Q: What does BEEF-vdW give for CdCr2Se4 spinel?
A: The spin moment of chromium is 2.97 μB.